First-principles data

Within r2SCAN+rVV10, a-Ta₀.₁₆Zr₀.₁₅La₀.₀₅Te₀.₆₄O₂.₀₅₅ (remark: a learned potential made the glass) is found to have an electronic dielectric constant of 4.38 and a static dielectric constant of 20.3.
Within HSE06, substitutional Be on the Si site (BeSi) in a-N-Si (42.9 at.% Si, balance N) (⟨…⟩ over sites) (remark: this method missed its lab check in oxides; a learned potential made the glass; only 2 of 6 sites gave a value) is found to have a vertical level above valence band (charge -2 to -1) of 0.66 eV and a vertical level below conduction band (charge -2 to -1) of 3.80 eV.
Substitutional W on the Ta site (WTa) in a-O₀.₇₁₄₃Ta₀.₂₈₅₇ was studied in HSE06 (remark: this method missed its lab check; a learned potential made the glass), where its standard deviation over sites of the vertical level above valence band (charge +1 to 0) equals 0.27 eV, its standard deviation over sites of the vertical level above valence band (charge 0 to +1) equals 0.23 eV, its standard deviation over sites of the vertical level above valence band (charge -1 to 0) equals 0.36 eV and its standard deviation over sites of the vertical level above valence band (charge -2 to -1) equals 0.21 eV.
Within r2SCAN+rVV10, a-Zr₀.₆₇Hf₀.₂₅Ta₀.₀₈O₂.₀₄ (remark: a learned potential made the glass; this method failed its lab check; its conductivities tend to be low) is found to have a Allen-Feldman thermal conductivity (100 K) of 0.451 W/(m K), a Allen-Feldman thermal conductivity (150 K) of 0.640 W/(m K), a Allen-Feldman thermal conductivity (200 K) of 0.779 W/(m K), a Allen-Feldman thermal conductivity (250 K) of 0.877 W/(m K), a Allen-Feldman thermal conductivity (400 K) of 1.03 W/(m K) and a Allen-Feldman thermal conductivity (500 K) of 1.08 W/(m K).